Simulation summary

At the r2SCAN+rVV10 level, a restructured bare (010)-oriented beta-Ga2O3 surface after exchanging 2.9 × 10¹⁴ O atoms/cm² for 2 F apiece (1.37 nm² cell) (remark: a rebuilt layer, which a real surface needn't reach) shows a mean Bader charge (added F bonded to 2 Ga) of -0.76 e and a mean F-Ga bond length (added F bonded to 2 Ga) of 1.924 Å.
According to RPBE//r2SCAN+rVV10, the ligand transfer F* + SiBr4 → Br* + SiFBr3, which hands Br to a top La atom (originally bonded to 9 F) on LaF3(0001) slab (1.33 nm² cell) (remark: not checked against measurements) has an adsorption energy before reaction (negative if bound) of 0.34 eV, a reaction energy (from the separated reactants to the separated products) of -0.41 eV, a reaction energy (from the separated reactants to the adsorbed products, before desorption) of -0.06 eV and a desorption energy of the gaseous product of -0.35 eV.
At the r2SCAN level, a Ga atom (bonded to 4 O; 3.61 Å from the defect) at an O vacancy holding one H (charge -1; as H on metal; the missing O was bonded to 1 In, 2 Ga and 1 Zn; nearest metals Ga at 1.8 Å, In at 2.5 Å, Ga at 2.5 Å, Zn at 2.7 Å and Zn at 2.9 Å) in low-density amorphous InGaZnO4 (5.53 g/cm³) (remark: such values missed their lab check; a learned potential made the glass; it may ionize in a larger cell; metals trap two of the electrons, and in HSE06 such forms are almost never as stable as charge +1; includes a lasting rearrangement of the glass) shows a quadrupole coupling C_Q of ⁷¹Ga of -13.4 MHz and a field-gradient asymmetry η of 0.25.
At the PBEsol ΔSCF on r2SCAN+rVV10 geometries level, a surface Si atom (bonded to 3 Si, and to C of the adsorbate; 1.9 Å below the adsorbate-free surface's top heavy atom) beside reacted InMe3 (split into C2H6ClIn (with Cl from the slab, with no bond to the surface) and CH3 (on Si)) on Si(100)-(2×1):Cl with Cl–Si–Si–Cl dimers (coverage 0.85 per nm²) (remark: its lab check passed, but had no case like this; other products may be lower) shows a core-level Si 2p3/2 binding energy (from the vacuum level of the adsorbate-free surface, calibrated to one measured line) of 105.17 eV and a core-level Si 2p3/2 binding-energy shift (relative to the substrate's own line) of 0.17 eV.
At the r2SCAN+rVV10 level, SiMe3(NMe2) adsorbed on Ge(100)-(2×1), with one H on each dimer atom (coverage 0.78 per nm², intact) (remark: not checked against measurements) shows an adsorption energy (negative if bound) of -0.47 eV.
According to r2SCAN+rVV10, the reaction Hf(OtBu)4 → Hf(OtBu)3* + OtBu* (Hf(OtBu)4 = tetrakis(tert-butoxo)hafnium) at a full inhibitor layer of ethanol (bound by EtOH → C2H5O* + ½ H2; 4.7 per nm²) on bare Cu(111) surface (1.48 nm² cell) (remark: the inhibitors move aside, over an unknown barrier) has a Bader charge of the reacting Cu atom at the transition state of 0.20 e, a Bader charge of the reacting Hf atom at the transition state of 2.56 e and a Bader charge of the reacting O atom at the transition state of -1.16 e.
At the HSE06 level, Ga on Zn's site next to a vacancy of Zn in wurtzite ZnO (P63mc) (charge 0, spin 1/2, about C1 symmetry, nucleus: Ga with 4 O at 1.80 to 1.90 Å, part of the defect, 4.77 Å from the atom with the most spin) (remark: the isotropic part lacks core polarization) shows a principal ⁶⁹Ga hyperfine value (smallest in size) of -0.46 MHz, a principal ⁶⁹Ga hyperfine value (middle in size) of -0.88 MHz and a principal ⁶⁹Ga hyperfine value (largest in size) of -0.94 MHz.
According to HSE06 (partly with r2SCAN force constants) + T-matrix and Boltzmann transport, interstitial Cl in C (Fd-3m) (charge +1, no free-carrier scattering, 1e20 defects/cm³) (remark: the same calculation in r2SCAN missed its lab check on dopants that give free carriers; from a small supercell, whose images affect the defect strongly) has a lattice thermal conductivity at 300 K (free paths limited by boundaries to 20 nm) of 59.6 W/(m K), a lattice thermal conductivity at 300 K (free paths limited by boundaries to 100 nm) of 147 W/(m K) and a lattice thermal conductivity at 300 K (free paths limited by boundaries to 1000 nm) of 266 W/(m K).
According to dielectric-dependent range-separated hybrid r2SCAN, Au adatom on a freestanding SnO monolayer (remark: the defect holds the carrier little better than the perfect sheet does; such values missed their lab check) has a transition level above valence band (+2/+1) of 0.22 eV, a transition level below conduction band (+2/+1) of 5.40 eV, a transition level relative to the vacuum level (+2/+1) of -6.83 eV, a transition level above valence band (-1/-2) of 5.25 eV, a transition level below conduction band (-1/-2) of 0.37 eV and a transition level relative to the vacuum level (-1/-2) of -1.81 eV.
According to PBE0-D3(BJ)//ωB97X-D3(BJ), the gas-phase dissociation SiF3Br → SiF2Br + F (remark: not checked against measurements) has a bond dissociation energy at 0 K of 6.54 eV.
At the PBEsol + a Boltzmann size-effect model level, NbAu2 (P6/mmm) ((0001) top surface, current along [11-20], single crystal with fully diffuse surfaces) (remark: not checked against measurements; its bulk resistivity comes from a calculation that missed its lab check; the phonons aren't converged; the lattice has imaginary phonons at 295 K in one or more functionals) shows a thin-film resistivity at 295 K (5 nm thick) of 47.4 μΩ cm, a thin-film resistivity at 295 K (10 nm thick) of 36.7 μΩ cm and a thin-film resistivity at 295 K (20 nm thick) of 30.5 μΩ cm.
According to HSE06-D3(BJ)//r2SCAN+rVV10, the reaction N-H* + MoO2Cl2 → N-MoO2Cl* + HCl at a full inhibitor layer of pinacolborane (bound by HBpin + H* → BC6H12O2* + H2; 1.7 per nm²), less one molecule per cell, on amorphous Si3N4 surface with 4.3 NH2 nm⁻² and 4.3 NH nm⁻² (1.16 nm² cell) (remark: not checked against measurements; its edge-sharing tetrahedra may be unusually reactive; one patch of a glass that a learned potential made; the slab has a lower form) has a transition-state energy (relative to the separated reactants) of -0.41 eV, an activation barrier (from the adsorbed state) of 1.30 eV, a reaction energy (from the separated reactants to the adsorbed products) of -0.80 eV and a reaction energy (from the separated reactants to the separated products) of -0.30 eV.